{"compound": "wurtzite ZnO with Sc on 8.33% of the cation sites and compensating vacancies on 4.17% of the cation sites", "system": "stress-free, one quasi-random Zn42Sc4O48 cell", "method": "r2SCAN+rVV10", "remark": "this method missed its lab check", "in-plane optical dielectric constant (perpendicular to c)": 4.12, "ε_zz^∞ (z ∥ c)": 4.16}
{"compound": "wurtzite GaN with Sr on 25% of the cation sites and Si on 25% of the cation sites", "system": "stress-free, one quasi-random Ga24Sr12Si12N48 cell", "method": "LDA", "remark": "the same calculation in r2SCAN+rVV10 missed its lab check", "in-plane optical dielectric constant (perpendicular to c)": 6.01, "ε_zz^∞ (z ∥ c)": 6.04}